DFT results

Crystal; Space group; System; Theory; Remark; Result
niobium disulfide (NbS2); -; S-site Se in a sheet, sublattice concentration 1/24; GGA-PBEsol; -; vacuum work function 5.36 eV
NiNb2S4Se2; -; Sb substituting for S (next to 3 Nb) in a sheet, 1 in 12; r²SCAN; -; substitution energy E_sub 1.99 eV
Ti-Pt-In compound Ti2Pt2In; P4/mbm; -; HSE; doubtful: it includes the strain energy of another functional's geometry; formation energy from the elements -0.90 eV per atom
orthorhombic zinc silicon nitride; Pna21; Zn-site Ta, sublattice concentration 1/8; SevenNet-0 (machine-learned potential); -; substitution energy E_sub 2.75 eV
V-Pd compound VPd5; Cmmm; (010) surface, d_slab = 11.4 Å; r²SCAN; -; "density of states N(E) averaged over approximately EF ± 0.2 eV 0.955 states/eV per atom; spin polarisation in the vicinity of the Fermi level 37.35 %; maximum local spin moment 1.520 Bohr magnetons"
ScHfGe4 (scandium hafnium germanide); Amm2; (010) surface, d_slab = 3.8 Å; r²SCAN; -; density of states N(E) averaged over approximately EF ± 0.2 eV 0.345 states/eV per atom
La-Ru-Sn compound La3RuSn; P21/m; -; r²SCAN; doubtful: it includes the strain energy of another functional's geometry; formation energy from the elements -0.57 eV per atom
Ta-V-Co compound Ta2V3Co; R-3m; vanadium-site Ti, sublattice concentration 1/12; r²SCAN; -; substitution energy E_sub 0.21 eV